First-principles data

Q: What does PBEsol give for ordered Ge0.5Sn0.25Si0.25O2 (space group Pmmm, #47) (+2% uniaxial strain along [001], other dimensions held)?
A: The me* is 0.23 mₑ.

Q: What does PBEsol+DMFT give for ZrVS3Se (space group Pm, #6)?
A: The maximum PM-phase persistent d-shell moment is 0.963 Bohr magnetons, the maximum equal-time d-shell moment is 1.930 Bohr magnetons and the quasiparticle mass enhancement is 1.780.

Task: estimate the LDA result for ordered In0.5Ga0.5Se0.5Te0.5 (space group P-6m2, #187).
Answer: formation enthalpy -0.35 eV atom⁻¹

Q: What does PBEsol+SOC give for CoRuAgCu (space group Pmm2, #25)?
A: The density of electronic states g(E) within roughly 0.2 eV on either side of the Fermi level is 1.123 states/eV per atom, the maximum spin magnetic moment on a single atom is 1.569 Bohr magnetons and the highest atom-resolved orbital moment mL in absolute value is 0.140 Bohr magnetons.

Task: estimate the r2SCAN+D3(BJ) result for C3H12AlN (space group R3m, #160) (on the lattice of C3H12GaN) (remark: doubtful).
Answer: hole effective mass mh* harmonically averaged over directions 3.420 mₑ

Q: What does AM05 give for AuGeSb (space group F-43m, #216)?
A: The density of electronic states g(E) within roughly 0.2 eV on either side of the Fermi level is 0.280 states/eV per atom and the Fermi velocity averaged over the Fermi surface is 7.695 10⁵ m/s.

Q: What does r2SCAN+rVV10 give for alpha-magnesium sesquicarbide?
A: The median of the optical transition energies is 5.110 eV.

Q: What does HSE06 give for MgCdZn4Se6 (space group P3m1, #156)?
A: The theoretical min. direct gap is 1.992 eV and the hole effective mass mh* harmonically averaged over directions is 0.455 mₑ.